DFT results

1. polar Pca2₁ phase of ZrO2 with 6.25 cat.% Si, uniform switching with polar-spacer interchange, (111) film, ε_biax = 0%, one quasirandom Zr30Si2O64 cell: r2SCAN+rVV10 V‡ per cation site 33.76 Å^3, calculated energy band gap (at the transition state) 4.4 eV
2. Sc- and Nb-codoped o-ZrO2 (Pca2₁), Sc at 3.12% and Nb at 3.12% of the cation sublattice, unstressed, one Zr30ScNbO64 SQS, uniform polarization inversion, polar → tetragonal → reversed polar: r2SCAN+rVV10 V‡ per cation site 33.89 Å^3, calculated energy band gap (at the transition state) 3.8 eV
3. tetragonal (P42/nmc) ZrO2 with Ge on 12.5% of the cation sites, with the dopants clustered on neighbouring sites, stress-free, Zr28Ge4O64 cell: r2SCAN+rVV10 volume per cation site 33.23 Å^3
4. calcium- and silicon-codoped wurtzite AlN, with 8.33% and 8.33% of cation sites occupied, respectively, (0001) epitaxial film, biaxial strain of -2%, alloy modelled by one Al40Ca4Si4N48 SQS, spatially uniform P reversal passing through hexagonal BN-like layers: r2SCAN+rVV10 V‡ per cation site 19.16 Å^3, c/a (TS) 1.518, calculated energy band gap (at the transition state) 3.6 eV
5. Lu- and Nb-codoped o-ZrO2 (Pca2₁), Lu at 3.12% and Nb at 3.12% of the cation sublattice, unstressed, one Zr30LuNbO64 SQS, uniform polarization inversion, polar → tetragonal → reversed polar: r2SCAN+rVV10 V‡ per cation site 34.02 Å^3, calculated energy band gap (at the transition state) 3.7 eV
6. zincblende Al0.75Sc0.25N with 12.5% La cation substitution, no applied stress, one SQS realization with cell contents Al30Sc12La6N48: r2SCAN+rVV10 volume per cation site 24.77 Å^3
7. magnesium-doped HfO2 in the polar Pca2_1 phase, Mg on 3.12% of cation sites with compensating V_O on 1.56% of O sites, (001) film, ε_xx = ε_yy = 0%, single SQS cell (Hf31MgO63): r2SCAN+rVV10 volume per cation site 33.10 Å^3, mean polar off-site displacement of the anion sublattice from fluorite 0.274 Å, (σ_xx + σ_yy)/2 with z along the plane normal, tensile positive 0.0 GPa
8. wurtzite Ga0.75Sc0.25N alloyed with Gd at 8.33% of the cation sites, fully relaxed, one Ga32Sc12Gd4N48 SQS, uniform switching through the layered hexagonal (P6_3/mmc) structure: r2SCAN+rVV10 (remark: 4f levels left out) V‡ per cation site 24.22 Å^3, c/a (TS) 1.331, calculated energy band gap (at the transition state) 1.8 eV